{"compound": "TaAsO", "space_group": "C2/m, monoclinic", "method": "DFT-PBEsol", "mean distance between the As site and its first-shell neighbors [angstrom]": 2.624}
{"compound": "LaCoAs₃", "space_group": "C2/m, monoclinic", "method": "DFT-PBEsol", "mean distance between the As site and its first-shell neighbors [angstrom]": 2.417}
{"compound": "Al₂AsBr", "space_group": "Cm, monoclinic", "method": "PBE+D3(BJ)", "mean distance between the As site and its first-shell neighbors [angstrom]": 2.434}
{"compound": "Al₃B₃As₄P₂", "space_group": "Amm2, orthorhombic", "method": "PBE+D3(BJ)", "remark": "doubtful: the result may have an error that comes from the set-up or the analysis", "mean distance between the As site and its first-shell neighbors [angstrom]": 2.108}
{"compound": "Ga₂B₃N₃As₂", "space_group": "Cm, monoclinic", "method": "DFT-PBE", "mean distance between the As site and its first-shell neighbors [angstrom]": 2.057}
{"compound": "GaY2BAs4", "space_group": "Pm", "method": "DFT-PBEsol", "mean distance between the As site and its first-shell neighbors [angstrom]": 2.248}